tetragonal YRh2Sn in I4/mmm, applied [110]–[001] shear of +4.5%; r2SCAN (remark: without LO-TO splitting); highest zone-center phonon frequency 211 cm⁻¹